{"compound": "reaction Ni(tmeda)(C2H4)Cl* → Ni(tmeda)Cl* + C2H4* on Ni(111)", "system": "tmeda: tetramethylethylenediamine", "method": "r2SCAN+rVV10//rev-vdW-DF2", "remark": "this method puts whole depositions too far uphill", "ΔrE for separately adsorbed species [eV]": -0.65}
{"compound": "reaction tmeda* → CH3N(CH2)CH2CH2N(CH3)CH3* + H* on Al-terminated Ni2Al3(10-11)", "system": "tmeda: tetramethylethylenediamine", "method": "r2SCAN+rVV10//rev-vdW-DF2", "remark": "not checked against measurements", "ΔrE for separately adsorbed species [eV]": -0.56}
{"compound": "the reaction Rh(cod)(Cp)* → Rh(cyclo[CCH2CH2CHCHCH2CH2CH])(Cp)* + H* on Rh(100)", "system": "cod: 1,5-cyclooctadiene", "method": "RPBE//rev-vdW-DF2", "remark": "this method puts whole depositions too far uphill; an adsorbate's ring lies on the surface, and has nearly left its metal", "ΔrE for separately adsorbed species [eV]": -0.68}
{"compound": "amorphous Si28B6P4O75 (BPSG, 3 B : 2 P : 14 Si)", "system": "reaction P-O + CH3OH → P-OCH3 + H-O of one molecule with one P-O bond, at one 1.56 Å bond chosen for a low-energy saddle point, where the P under attack has 4 O neighbours and the leaving O has 1 P and 1 Si, its other bond lying at 147° to this one", "method": "r2SCAN on r2SCAN+rVV10 geometries", "remark": "the same calculation in r2SCAN+rVV10 missed its lab check on reaction energies; the glass is a bond-switching model", "energy change on reaction, starting from the free gas and the gas-free glass (negative when favoured) [eV]": -0.30}
{"compound": "the reaction Zr(C2H5)Cl3* → Zr(C2H4)Cl3* + H* on Al-terminated D023-ZrAl3(110)", "method": "r2SCAN+rVV10//rev-vdW-DF2", "remark": "this method puts whole depositions too far uphill", "ΔrE for separately adsorbed species [eV]": -0.03}
{"compound": "reaction N2H4* → NH2NH* + H* on Mo(110) with 1.1 toluene per nm² preadsorbed", "system": "surface cell area 1.75 nm²", "method": "rev-vdW-DF2", "remark": "not checked against measurements", "ΔrE for separately adsorbed species [eV]": -1.34}
{"compound": "the reaction Al(N(CH3)2)F* → AlF* + N(CH3)2* on Al/Ru-terminated RuAl(110)", "method": "RPBE//rev-vdW-DF2", "remark": "this method puts whole depositions too far uphill", "ΔrE for separately adsorbed species [eV]": 0.41}
{"compound": "otherwise clean Si(001)-(2×1) surface", "system": "reaction Ge2H5* → GeH2* + GeH3* (decomposition of an adsorbed fragment; the group's GeH3 moves to a surface Si atom that is two bonds from its site, and its Ge atom bonds to a surface Si atom that is three or more bonds from its site) at the two atoms of one dimer (Si-Ge2H5 and Si-H), 2.36 nm² surface cell", "method": "r2SCAN+rVV10", "remark": "not checked against measurements; other bonds change too; the reference surface relaxed to a lower form; the surface rearranged as it relaxed", "energy change of the reaction [eV]": -0.28}
{"compound": "surface step Si3H8* + F* → SiH3SiH2SiH2* + HF* on the Si-terminated TaSi2(10-12) surface carrying 15.7 preadsorbed F per nm²", "system": "surface cell area 1.53 nm²", "method": "rev-vdW-DF2", "remark": "not checked against measurements; the surface itself rearranges; the layer rearranges into a lower form than its reference; an adsorbed state may be short-lived; it may split as it lands; the layer rearranges into a higher form than its reference, and a lower one may exist; the layer has a lower arrangement that the search missed; the search may have missed a lower arrangement of the layer; may include a further rebuilding of the surface", "ΔrE for separately adsorbed species [eV]": 1.53}
{"compound": "fluorinated anatase TiO2(101), with 10.3 F per nm²", "system": "ligand transfer F* + AlCl(CH3)2 → CH3* + AlFCl(CH3), which hands CH3 to a top Ti atom (originally bonded to 4 O and 2 F), 1.16 nm² cell", "method": "HSE06-D3(BJ)//r2SCAN+rVV10", "remark": "not checked against measurements", "reaction energy from the separated reactants to the separated products [eV]": -0.12, "E(adsorbed products) − E(separated reactants) [eV]": -0.84, "ΔE_des of the gaseous product [eV]": 0.72}
{"compound": "cleavage of C2H2* into CHC* and H* on CsCl-structured RuSi(110) with Ru/Si termination and 14.4 preadsorbed Si per nm²", "system": "surface cell area 0.97 nm²", "method": "r2SCAN+rVV10//rev-vdW-DF2", "remark": "not checked against measurements; the surface itself rearranges; an adsorbed state may be short-lived", "ΔrE for separately adsorbed species [eV]": 0.85}
{"compound": "Re(0001) with its terrace covered by 1.0 Cl per nm²", "system": "etch step *ReO3 + *Cl → ReO3Cl(g) (the Re is an adatom, and takes Cl from the terrace), 1.05 nm² surface cell", "method": "r2SCAN+rVV10", "remark": "not checked against measurements", "reaction energy to the separated products [eV]": 4.53, "ΔEr to the lowest-energy adsorbed product found [eV]": 1.03, "desorption energy of the gas-phase product from its most stable adsorbed configuration found [eV]": 3.50}
{"compound": "Cl-terminated m-HfO2(-111) (9.2 Cl nm⁻²)", "system": "ligand transfer Cl* + Hhfac → hfac* + HCl, which hands hfac to a top Hf atom (originally bonded to 4 O and 3 Cl), 1.31 nm² surface cell", "method": "r2SCAN+rVV10", "remark": "not checked against measurements; a far lower form of the product probably exists; includes the strain of a crowded layer", "reaction energy from the separated reactants to the separated products [eV]": 0.32, "E(adsorbed products) − E(separated reactants) [eV]": 0.11, "ΔE_des of the gaseous product [eV]": 0.22}
{"compound": "SnO2 (amorphous)", "system": "reaction Sn-O + HBr → Sn-Br + H-O of one molecule with one Sn-O bond, single reaction site picked for a low TS: breaking bond 2.04 Å, first shell of attacked Sn 6 O, first shell of leaving O 3 Sn, angles to the bond at leaving atom 100° and 121°", "method": "r2SCAN on r2SCAN+rVV10 geometries", "remark": "the same calculation in r2SCAN+rVV10 missed its lab check on reaction energies; a learned potential made the glass; other bonds change too; the search is unsure in glasses with a metal; the molecule splits at another bond first; the attacked bond doesn't fully break", "energy change on reaction, starting from the free gas and the gas-free glass (negative when favoured) [eV]": 0.93}
{"compound": "otherwise clean GaP(110)", "system": "reaction H* + H* → H2(g) (recombinative desorption) at two top atoms that face each other across a trough (Ga-H and P-H), 1.25 nm² supercell", "method": "RPBE//r2SCAN+rVV10", "remark": "not checked against measurements", "reaction energy to the separated products [eV]": -0.16}
{"compound": "reaction Hf(CH3O)(MeCp)2(CH3)(NH)* → Hf(CH3O)(MeCp)2(NH)* + CH3* on Hf/N-terminated HfN(100)", "method": "r2SCAN+rVV10//rev-vdW-DF2", "remark": "this method puts whole depositions too far uphill", "ΔrE for separately adsorbed species [eV]": -1.10}